crystal; symmetry; functional; bulk elastic modulus [GPa]
Ba1 F1 Mg1 Sb1; P4/nmm; r²SCAN; 42
PdSbO4; P21/c; r²SCAN; 186
Al3 O1 Y6; Cmc2_1; r²SCAN; 59
Al1 Ge1 Po1; R-3m; r²SCAN; 23
Cu1 Ru1 Tb1; Imma; r2SCAN+rVV10; 144
N1 V8; P4_2/mnm; r2SCAN+rVV10; 219
Cu1 Sr2 Zn2; C2/m; r2SCAN+rVV10; 35
Li2Mn3F8; P4332; r2SCAN+U; 47
CdIn2F4; I4/mmm; r2SCAN+rVV10; 43
Cu4 Ge6 Zr3; I4/mmm; r2SCAN+rVV10; 133
NiPSe3 (nickel phosphorus triselenide); C2/m; r2SCAN+rVV10; 36
Bi1 Sc2 Te1; P-6m2; r2SCAN+rVV10; 67